First-principles data

Q: What does PBEsol ΔSCF on r2SCAN+rVV10 geometries give for a Cl atom (bonded to Si of the surface; accepting an H bond from N) of reacted SiH2Cl2 (split into ClH4NSi (with NH2 from the slab, with no bond to the surface) and Cl (on Si)) on Si(100)-2×1 surface saturated with H–Si–Si–NH2 dimers, all oriented the same way within a row (coverage 0.85 × 10¹⁴ cm⁻²) (remark: not checked against measurements; other products may be lower)?
A: The core-level Cl 2p3/2 binding-energy shift (relative to Cl bonded to Si in gaseous SiH2Cl2) is -3.08 eV.

Q: What does PBEsol ΔSCF on r2SCAN+rVV10 geometries give for a Cl atom (bonded to Mo, and to Zr of the surface; accepting an H bond from O) of intact adsorbed MoO2Cl2 on ZrO2(-111) (monoclinic, hydroxylated, bridging OH at 4.5 nm⁻²) (coverage 0.75 × 10¹⁴ cm⁻²) (remark: not checked against measurements; a bond of the surface opens)?
A: The core-level Cl 2p3/2 binding-energy shift (relative to Cl bonded to Mo in gaseous MoO2Cl2) is -3.47 eV.

Task: estimate the r2SCAN ΔSCF on r2SCAN+rVV10 geometries result for a Cl atom (in Cl2Zr; bonded to Zr; accepting an H bond from O) of the adsorbed product of the step O-H* + O-ZrCl3* → (O)2ZrCl2* + HCl (earlier: ZrCl4 binds at O-H and loses Cl as HCl) on hydroxylated α-Al2O3(0001) (15.3 bridging OH/nm²) (coverage 0.73 × 10¹⁴ cm⁻²) (remark: not checked against measurements; the product may have lower forms).
Answer: core-level Cl 2p3/2 binding-energy shift (relative to Cl bonded to Zr in gaseous ZrCl4) -3.32 eV, initial-state part of the Cl 2p3/2 shift (relative to Cl bonded to Zr in gaseous ZrCl4) -2.56 eV and final-state (screening) part of the Cl 2p3/2 shift (relative to Cl bonded to Zr in gaseous ZrCl4) -0.76 eV

Q: What does PBEsol ΔSCF on r2SCAN+rVV10 geometries give for a Cl atom (bonded to 3 F, and to N of the surface) of intact adsorbed ClF3 on amorphous Si3N4 with 4.3 NH2 and 4.3 NH per nm² (coverage 0.86 per nm²) (remark: not checked against measurements; one small patch, and a learned potential made the glass; the surface is metastable, as it has a lower form; at best metastable, as a reacted form is lower; less sure, as electrons probably drifted into a level that the hole pulls down)?
A: The core-level Cl 2p3/2 binding-energy shift (relative to Cl bonded to 3 F in gaseous ClF3) is -5.69 eV.

Q: What does r2SCAN ΔSCF on r2SCAN+rVV10 geometries give for a Cl atom (in Cl3H3HfO4Ta; bonded to Hf; accepting an H bond from O; one of 3 alike) of the adsorbed product of the step Ta-O-H* + HfCl4 → Ta-O-HfCl3* + HCl (earlier: TaCl5 binds at O-H and loses Cl as HCl, then H2O replaces the grafted group's Cl with OH, releasing HCl (four times)) on OH-terminated α-cristobalite SiO2(101) bearing 4.9 single Si–OH groups per square nanometer (coverage 0.61 × 10¹⁴ cm⁻²) (remark: not checked against measurements; the product may have lower forms)?
A: The core-level Cl 2p3/2 binding-energy shift (relative to Cl bonded to Hf in gaseous HfCl4) is -1.66 eV, the initial-state part of the Cl 2p3/2 shift (relative to Cl bonded to Hf in gaseous HfCl4) is -0.87 eV and the final-state (screening) part of the Cl 2p3/2 shift (relative to Cl bonded to Hf in gaseous HfCl4) is -0.79 eV.

Q: What does PBEsol ΔSCF on r2SCAN+rVV10 geometries give for a Cl atom (bonded to 2 Ru and Al of the surface; one of 3 alike) of reacted GeCl4 (split into ClGe (on Ru) and 3 × Cl (on Al and Ru)) on bare RuAl(110) surface (coverage 1.00 × 10¹⁴ cm⁻²) (remark: not checked against measurements; other products may be lower)?
A: The core-level Cl 2p3/2 binding-energy shift (relative to Cl bonded to Ge in gaseous GeCl4, after adding the adsorbate-free surface's work function) is -2.69 eV.

Task: estimate the RPBE ΔSCF on r2SCAN+rVV10 geometries result for a Cl atom (bonded to 3 Rh of the surface; one of 2 alike) of reacted Si2Cl6 (split into 2 × Cl2Si (on Rh) and 2 × Cl (on Rh)) on uncovered (111) face of rhodium (coverage 1.01 × 10¹⁴ cm⁻²) (remark: not checked against measurements; other products may be lower).
Answer: core-level Cl 2p3/2 binding-energy shift (relative to Cl bonded to Si in gaseous Si2Cl6, after adding the adsorbate-free surface's work function) -2.82 eV

Task: estimate the r2SCAN ΔSCF on r2SCAN+rVV10 geometries result for a Cl atom (bonded to Cl) of intact adsorbed Cl2 on Ir(111) with one fcc-bound O atom per four top-layer Ir atoms (2×2 periodicity) (coverage 0.98 × 10¹⁴ cm⁻²) (remark: not checked against measurements; at best metastable, as a reacted form is lower).
Answer: core-level Cl 2p3/2 binding-energy shift (relative to Cl bonded to Cl in gaseous Cl2, after adding the adsorbate-free surface's work function) -6.27 eV, initial-state part of the Cl 2p3/2 shift (relative to Cl bonded to Cl in gaseous Cl2, after adding the adsorbate-free surface's work function) -1.42 eV and final-state (screening) part of the Cl 2p3/2 shift (relative to Cl bonded to Cl in gaseous Cl2, after adding the adsorbate-free surface's work function) -4.85 eV

Task: estimate the PBEsol ΔSCF on r2SCAN+rVV10 geometries result for a Cl atom (bonded to Al, and to Ti of the surface) of intact adsorbed AlMe2Cl on clean C54-TiSi2(001) (coverage 0.64 × 10¹⁴ cm⁻²) (remark: not checked against measurements; the thin slab distorts; the surface is metastable, as it has a lower form; at best metastable, as a reacted form is lower).
Answer: core-level Cl 2p3/2 binding-energy shift (relative to Cl bonded to Al in gaseous AlMe2Cl, after adding the adsorbate-free surface's work function) -2.10 eV

Q: What does PBEsol ΔSCF on r2SCAN+rVV10 geometries give for a Cl atom (bonded to Mo, and to Zn of the surface; Cl-Mo 2.48 Å, Cl-surface Zn 2.42 Å) of intact adsorbed MoO2Cl2 on hydroxylated wurtzite ZnO(0001), with 5.6 bridging OH per nm² (coverage 0.92 per nm²) (remark: not checked against measurements; the slab has an unscreened polarization field; partly dissociated, with a bond stretched by over 18%; a bond of the surface opens)?
A: The core-level Cl 2p3/2 binding-energy shift (relative to Cl bonded to Mo in gaseous MoO2Cl2) is -4.12 eV.

Q: What does RPBE ΔSCF on r2SCAN+rVV10 geometries give for a Cl atom (in ClH2Si; bonded to Si) of the adsorbed product of the step SiH2Cl2 → SiH2Cl* + Cl* on uncovered (111) face of copper (coverage 1.14 × 10¹⁴ cm⁻²) (remark: not checked against measurements; the product may have lower forms)?
A: The core-level Cl 2p3/2 binding-energy shift (relative to Cl bonded to Si in gaseous SiH2Cl2, after adding the adsorbate-free surface's work function) is -2.89 eV.

Q: What does PBEsol ΔSCF on r2SCAN+rVV10 geometries give for a Cl atom (bonded to Mo) of intact adsorbed MoO2Cl2 on bare CoSi2(111), ending in a Si-Co-Si trilayer (coverage 0.91 per nm²) (remark: not checked against measurements; partly dissociated, with a bond stretched by over 18%)?
A: The core-level Cl 2p3/2 binding-energy shift (relative to Cl bonded to Mo in gaseous MoO2Cl2, after adding the adsorbate-free surface's work function) is -4.01 eV.

Task: estimate the PBEsol ΔSCF on r2SCAN+rVV10 geometries result for a Cl atom (in Cl3Si; bonded to Si, and to 2 Mo of the surface) of the adsorbed product of the step SiCl4 → SiCl3* + Cl* on uncovered (110) face of molybdenum (coverage 0.89 × 10¹⁴ cm⁻²) (remark: not checked against measurements; the product may have lower forms).
Answer: core-level Cl 2p3/2 binding-energy shift (relative to Cl bonded to Si in gaseous SiCl4, after adding the adsorbate-free surface's work function) -2.49 eV

Q: What does r2SCAN ΔSCF on r2SCAN+rVV10 geometries give for a Cl atom (in ClH2Si; bonded to Si, and to Ta of the surface) of reacted SiH2Cl2 (split into ClH2Si (on Ta) and Cl (on Ta)) on adsorbate-free cubic-phase TaN(100) with structural distortion (coverage 0.65 × 10¹⁴ cm⁻²) (remark: not checked against measurements; the thin slab distorts; the surface is metastable, as it has a lower form; the slab is probably too thin, so it may be 0.4 eV off; other products may be lower)?
A: The core-level Cl 2p3/2 binding-energy shift (relative to Cl bonded to Si in gaseous SiH2Cl2, after adding the adsorbate-free surface's work function) is -3.08 eV, the initial-state part of the Cl 2p3/2 shift (relative to Cl bonded to Si in gaseous SiH2Cl2, after adding the adsorbate-free surface's work function) is -0.45 eV and the final-state (screening) part of the Cl 2p3/2 shift (relative to Cl bonded to Si in gaseous SiH2Cl2, after adding the adsorbate-free surface's work function) is -2.63 eV.

Q: What does r2SCAN ΔSCF on r2SCAN+rVV10 geometries give for a Cl atom (in Cl4Ta; bonded to Ta; accepting an H bond from O) of the adsorbed product of the step O-H* + TaCl5 → O-TaCl4* + HCl on HfO2(001) (monoclinic, hydroxylated, bridging OH at 7.6 nm⁻²) (coverage 0.95 × 10¹⁴ cm⁻²) (remark: not checked against measurements; the product may have lower forms)?
A: The core-level Cl 2p3/2 binding-energy shift (relative to Cl bonded to Ta in gaseous TaCl5, the mean over its unlike such atoms) is -2.76 eV, the initial-state part of the Cl 2p3/2 shift (relative to Cl bonded to Ta in gaseous TaCl5, the mean over its unlike such atoms) is -1.81 eV and the final-state (screening) part of the Cl 2p3/2 shift (relative to Cl bonded to Ta in gaseous TaCl5, the mean over its unlike such atoms) is -0.95 eV.

Task: estimate the PBEsol ΔSCF on r2SCAN+rVV10 geometries result for a Cl atom (in C2H6ClSi; bonded to Si, and to Al of the surface) of reacted SiMe2Cl2 (split into C2H6ClSi (on Al and Ni) and Cl (on Al and Ni)) on bare NiAl(110) surface (coverage 1.08 × 10¹⁴ cm⁻²) (remark: not checked against measurements; other products may be lower).
Answer: core-level Cl 2p3/2 binding-energy shift (relative to Cl bonded to Si in gaseous SiMe2Cl2, after adding the adsorbate-free surface's work function) -1.84 eV